DFT results

- L12 scandium trialuminide, (001)-plane biaxial strain: +1.5%, cell clamped out of plane: PBE mean distance to the nearest neighbour 2.925 Å, shortest distance from Sc to its first shell of neighbours 2.925 Å, longest distance from Sc to its first shell of neighbours 2.947 Å
- MoVP2F2 (P-6m2): LDA (remark: doubtful) formation energy -0.78 eV per atom
- gallium monophosphide (GaP) (F-43m, No. 216), using the InP cell parameters: B3PW91 calculated band gap 0.69 eV; vs experimental value: unstrained GaP (phase not stated): band gap = 2.34 eV (77 K)
- magnesium cadmium oxide (Mg5Cd2O7) (I4/mmm, No. 139): SevenNet-0 (machine-learned potential) volume 11.1 Å³ per atom
- AlIn3PAs3 (Pm, No. 6), under an applied pressure of 1.5 GPa: HSE06+D3(BJ) calculated smallest direct gap 1.142 eV
- FePdNi2 intermetallic (R3m, No. 160): MACE-MPA-0 (machine-learned potential) volume 12.6 Å³ per atom
- scandium indium nitride (Sc5InN6) (C2/m, No. 12): LDA calculated band gap 0.41 eV
- ordered Mg0.5Zn0.5O (P3m1, No. 156), -3% axial strain along [0001] at fixed cross-section: PBE static dielectric constant 7.6